At the HSE06 on r²SCAN geometries level, an In atom (bonded to 5 O; 3.33 Å from the defect) at interstitial H (charge +1; as a hydroxyl; nearest metals In at 2.7 Å, In at 2.8 Å, In at 3.0 Å, Ga at 3.2 Å and Ga at 3.3 Å) in amorphous InGaZnO4 of low density (5.53 g/cm³) (remark: such values missed their lab check, which had only other elements; a learned potential made the glass; includes a lasting rearrangement of the glass) shows a quadrupole coupling C_Q of ¹¹⁵In of -234 MHz. At the DD-PBE0 on HSE06 geometries level, rhodium at the aluminum position in alpha-Al2O3 (charge -2, spin 1, about C3 symmetry, nucleus: Al with 6 O at 1.78 to 2.00 Å, 3.59 Å from the atom with the most spin, mean of 3 alike) shows a quadrupole coupling eQVzz/h of ²⁷Al of -6.57 MHz and a net spin on the atom (in its Voronoi cell) of 0.001 electrons. At the DD-PBE0 on r²SCAN+rVV10 geometries level, the 8-formula-unit SrTiO3 perovskite supercell with 2 Na substituted for Sr and 2 Ta for Ti (one special quasirandom structure, stress-free, monoclinic Cm) (remark: not checked against measurements) shows a computed band gap of 3.70 eV. According to HISS + transition-state theory with a kT/h prefactor, an O vacancy close to the interface of polar 4H-SiC surfaces with nitrided SiO2 (0.6 Å into the amorphous SiO2 from interface 2, the C face, (000-1), of 4H-SiC against nitrided SiO2, total charge 0, reaction: Si-C + H2 → Si-H + H-C) (remark: one path at one site in one model; not checked against measurements) has a log10 of the zero-point-corrected reverse rate per second (at 125 °C) of -20.8 and a log10 of the zero-point-corrected reverse rate per second (at 400 °C) of -6.8.